Computed values

According to rev-vdW-DF2//r2SCAN+rVV10, the reaction [C4H10O3P]H* + Hf(NMe2)4 → [C4H10O3P]Hf(NMe2)3* + HNMe2 (Hf(NMe2)4 = tetrakis(dimethylamido)hafnium) at a full inhibitor layer of butylphosphonic acid (bound by BuPO3H2 + OH* → PC4H10O3* + H2O; 4.5 per nm²), less one molecule per cell, on monoclinic ZrO₂(1̄11), hydroxylated (4.5 bridging OH per nm²) (1.33 nm² cell) (remark: not checked against measurements; the reference layer relaxed to a lower form; the top may be a constrained point on the way into the layer) has a ΔE‡ relative to the separated reactants of -0.54 eV and an energy barrier with respect to the adsorbed state of 0.25 eV.
According to transition-state theory on rev-vdW-DF2//r2SCAN+rVV10, the reaction Hf(NEtMe)4 → Hf(NEtMe)3* + NEtMe* (with further changes of bonds; Hf(NEtMe)4 = tetrakis(ethylmethylamido)hafnium) on clean NiSi(010) facet (space group No. 62 in the Pnma setting, shortest lattice vector b) (2.26 nm² cell, gas at 10 Pa) (remark: this method missed its lab check on sticking probabilities; other bonds change too; the saddle may be that of another motion; the slab has a lower form; with estimated vibrations) has a lg(k/s⁻¹) for the reaction starting from the adsorbed state, 250 °C of 1.3.
At the transition-state theory on HSE06-D3(BJ)//r2SCAN+rVV10 level, the reaction Co(C5H5)* + H2 → CoH* + CpH on methylated amorphous SiO2 (a model of SiOCH), with 2.8 Si-CH3 and 1.4 OH per nm², carrying the product of O-H* + CoCp2 → O-Co(C5H5)* + CpH (1.45 nm² cell, gas at 10 Pa) (remark: not checked against measurements; one patch of a glass that a learned potential made; the precursor's own reaction is doubtful; the slab may have a lower form) shows an Arrhenius activation energy for desorption of the gaseous product at 250 °C of 0.93 eV and a log10 of the first-order rate constant for desorption of the gaseous product in s⁻¹ at 250 °C of 9.3.
At the transition-state theory on rev-vdW-DF2//r2SCAN+rVV10 level, tricarbonyl(1,3-cyclohexadiene)ruthenium adsorbed on a full inhibitor layer of pyridine (bound by pyridine → C5H4N* + ½ H2; 4.7 per nm²), less one molecule per cell, on clean (111) facet of Cu (1.48 nm² cell, gas at 10 Pa) (remark: not checked against measurements; with estimated vibrations) shows a lg θ_eq for molecular adsorption at 250 °C, with no reactions considered of -9.5.
At the transition-state theory on rev-vdW-DF2//r2SCAN+rVV10 level, the reaction O-[C4H11Si]* + MoO2Cl2 → O-MoOCl2(O[C4H11Si])* at a full inhibitor layer of butylsilane (bound by SiH3(nBu) + H* → SiC4H11* + H2; 2.7 per nm²) on amorphous Al2O3 with 7.2 OH per nm² (1.11 nm² cell, gas at 10 Pa) (remark: not checked against measurements; from a constrained structure, not a true saddle; one patch of a glass that a learned potential made; the product can fall back, so it assumes a further step that takes 1 s; the slab has a lower form; with estimated vibrations) shows a lg(r_net / s⁻¹) per site, competing pathways excluded, T = 250 °C of -5.1, a lg(r_net / s⁻¹) per site, competing pathways excluded, T = 400 °C of -7.2 and a lg(r_net / s⁻¹) per site, competing pathways excluded, T = 550 °C of -8.4.
According to r2SCAN+rVV10, the reaction HfCl4 → HfCl3* + Cl* at a full inhibitor layer of imidazole (bound by imidazole → C3H3N2* + ½ H2; 6.1 per nm²), less one molecule per cell, on bare W(110) (1.48 nm² cell) (remark: not checked against measurements; an unconfirmed saddle; the inhibitors move aside, over an unknown barrier) has a ΔE‡ relative to the separated reactants of -1.30 eV, an energy barrier with respect to the adsorbed state of 0.16 eV and an E_TS(inhibited) − E_TS(uninhibited), each at its best site of 1.72 eV.
At the optB88-vdW//r2SCAN+rVV10 level, the reaction Mo(CO)6 → Mo(CO)5* + CO* at a full inhibitor layer of butanoic acid (bound by nPrCOOH → C4H7O2* + ½ H2; 5.6 per nm²) on bare TiN(100) (1.78 nm² cell) (remark: not checked against measurements; from a constrained structure, not a true saddle; its electronic state is in doubt) shows a ΔE‡ relative to the separated reactants of 4.35 eV, an energy barrier with respect to the adsorbed state of 4.96 eV and an E_TS(inhibited) − E_TS(uninhibited), each at its best site of 5.16 eV.
At the transition-state theory on optB88-vdW//r2SCAN+rVV10 level, the reaction Si-H* + MoF6 → Si-F* + MoHF5 on H-passivated 4H-SiC(0001) with one H atom per top-layer Si (0.98 nm² cell, gas at 10 Pa) (remark: r2SCAN+rVV10 missed its lab check on sticking probabilities; on the hexagonally stacked one of this polytype's two terraces) shows a log10 of the back-reaction rate constant in s⁻¹ at 250 °C of -1.8 and a base-10 logarithm of the reactive sticking coefficient, 250 °C of -15.0.
According to rev-vdW-DF2//r2SCAN+rVV10, the reaction Hf(NO3)4 → Hf(NO3)3* + NO3* on wurtzite-type CoO(0001) surface with a bridging OH coverage of 5.7 nm⁻² (model of the native oxide of Co) (1.40 nm² cell) (remark: r2SCAN+rVV10 missed its lab check on barriers; a lower path may exist; includes a rearrangement of the surface; the adsorbed molecule has a nearly broken bond; this method nearly closes the oxide's gap) has an energy barrier with respect to the adsorbed state of 0.81 eV.
At the r2SCAN+rVV10 level, the reaction Hf(NEtMe)4 → Hf(NEtMe)3* + NEtMe* (Hf(NEtMe)4 = tetrakis(ethylmethylamido)hafnium) on (110) face of molybdenum with a half monolayer of atomic oxygen adsorbed in threefold hollow positions (2×1 periodicity) (1.12 nm² cell) (remark: crowded by its periodic images) shows a Bader charge of the reacting Mo atom at the transition state of 0.67 e, a Bader charge of the reacting O atom at the transition state of -1.24 e, a Bader charge of the reacting Hf atom at the transition state of 2.51 e and a Bader charge of the reacting N atom at the transition state of -1.18 e.
According to r2SCAN+rVV10, MoCl5 adsorbed on a full inhibitor layer of (dimethylamino)trimethylsilane (bound by SiMe3(NMe2) → SiC4H12N* + CH3*; 1.1 per nm²) on bare WC(0001) with an outermost W layer (0.88 nm² cell) (remark: not checked against measurements) has a molecular ΔE_ads (negative for binding) of -4.17 eV.
According to transition-state theory on optB88-vdW//r2SCAN+rVV10, the reaction Ru(chd)(CO)2* + H2 → Ru(chd)(CO)(H2)* + CO on β-Si3N4(0001) with 6.0 OH and 6.0 NH per nm², carrying the product of Ru(chd)(CO)3 → Ru(chd)(CO)2* + CO (1.50 nm² cell, gas at 10 Pa) (remark: not checked against measurements; the reference surface relaxed to a lower form; the slab has a lower form; with estimated vibrations) has a lg(r_net / s⁻¹) per site, competing pathways excluded, T = 150 °C of -16.3, a lg(r_net / s⁻¹) per site, competing pathways excluded, T = 250 °C of -12.6, a lg(r_net / s⁻¹) per site, competing pathways excluded, T = 350 °C of -10.1 and a lg(r_net / s⁻¹) per site, competing pathways excluded, T = 450 °C of -8.2.